Computed values

monoclinic ZrO2 [P21/c], Ti on Zr's site next to a vacancy of O, in its lowest form at each charge / DFT-HSE06 (remark: the supercell may bias an open shell's anisotropy; not checked against measurements) / transition level above the valence band top at a hydrostatic volume change of -1.5% (+2/+1): 3.235 eV / transition level above the valence band top at a hydrostatic volume change of +1.5% (+2/+1): 3.201 eV / transition level above the valence band top at -2% biaxial strain in the (001) plane (+2/+1): 3.361 eV / transition level above the valence band top at +2% biaxial strain in the (001) plane (+2/+1): 3.164 eV / transition level above the valence band top at -1% strain under uniaxial stress along [100] (+2/+1): 3.237 eV / transition level above the valence band top at +1% strain under uniaxial stress along [100] (+2/+1): 3.181 eV
diamond cubic Si [Fd$\bar{3}$m, no. 227], Pt$_{Si}$–As$_{Si}$ pair, ground-state configuration in each charge state / DFT-HSE06 / transition level above the valence band top at a hydrostatic volume change of -1.5% (+1/0): 0.608 eV / transition level above the valence band top at a hydrostatic volume change of +1.5% (+1/0): 0.603 eV / transition level above the valence band top at -2% biaxial strain in the (001) plane in the most favourable orientation (+1/0): 0.460 eV / transition level above the valence band top at +2% biaxial strain in the (001) plane in the most favourable orientation (+1/0): 0.340 eV / transition level above the valence band top at -1% strain under uniaxial stress along [110] in the most favourable orientation (+1/0): 0.501 eV / transition level above the valence band top at +1% strain under uniaxial stress along [110] in the most favourable orientation (+1/0): 0.579 eV
wurtzite BeO [P63mc], B on Be's site next to Li on Be's site, in its lowest form at each charge / DFT-HSE06 (remark: not checked against measurements) / transition level above the valence band top at a hydrostatic volume change of -1.5% (+1/0): 0.294 eV / transition level above the valence band top at a hydrostatic volume change of +1.5% (+1/0): 0.340 eV / transition level above the valence band top at -2% biaxial strain in the (001) plane (+1/0): 0.290 eV / transition level above the valence band top at +2% biaxial strain in the (001) plane (+1/0): 0.265 eV / transition level above the valence band top at -1% strain under uniaxial stress along [100] in the most favourable orientation (+1/0): 0.337 eV / transition level above the valence band top at +1% strain under uniaxial stress along [100] in the most favourable orientation (+1/0): 0.306 eV
θ-Al$_2$O$_3$, V$_{O}$–Hf$_{Al}$ pair, ground-state configuration in each charge state / DFT-HSE06 (remark: the supercell may bias an open shell's anisotropy; not checked against measurements) / transition level above the valence band top at a hydrostatic volume change of -1.5% (0/-1): 5.680 eV / transition level above the valence band top at a hydrostatic volume change of +1.5% (0/-1): 5.617 eV / transition level above the valence band top at -2% biaxial strain in the (001) plane (0/-1): 5.816 eV / transition level above the valence band top at +2% biaxial strain in the (001) plane (0/-1): 5.461 eV / transition level above the valence band top at -1% strain under uniaxial stress along [100] (0/-1): 5.640 eV / transition level above the valence band top at +1% strain under uniaxial stress along [100] (0/-1): 5.658 eV